DFT results

Rh on the Ga site (RhGa) in Ga1 P1 (total magnetization (μB): 1 for q = +1, 0 for q = 0) was studied in DD-r2SCAN (remark: the spin is unsure), where its mass-weighted structural difference ΔQ = (Σ mi ΔR_i²)^½ between charge states +1 and 0 equals 4.03 amu^½ Å and its largest shift in atomic position between the relaxed +1 and 0 charge states equals 0.21 Å.

Within optB86b-vdW on r2SCAN geometries, Zr on Ti's site in TiB2 (P6/mmm) (remark: not checked against measurements; may not be converged with the cell's size) is found to have a defect formation energy of dissolved Zr, chemical potentials fixed by bulk Zr and bulk Ti of 0.68 eV.

Within HSE06 on r2SCAN geometries, an O atom (bonded to 1 Ga and 3 Zn at 1.85 to 2.28 Å) in amorphous Ga-Zn oxide (Ga:Zn = 1:1) (defect-free, quenched sample 4) (remark: such values missed their lab check; a learned potential made the glass) is found to have a ¹⁷O quadrupolar coupling constant C_Q of 4.51 MHz.

A Ga atom (bonded to 5 O; 3.98 Å from the defect) at interstitial H (charge +1; as a hydroxyl; nearest metals Ga at 2.4 Å, Ga at 2.5 Å, Ga at 2.9 Å, In at 3.0 Å and Ga at 3.1 Å) in amorphous In-Ga mixed oxide with a molar In-to-Ga ratio of 1:5 was studied in HSE06 on r2SCAN geometries (remark: such values missed their lab check; a learned potential made the glass; includes a lasting rearrangement of the glass), where its ⁷¹Ga NMR quadrupolar coupling parameter C_Q equals -16.7 MHz.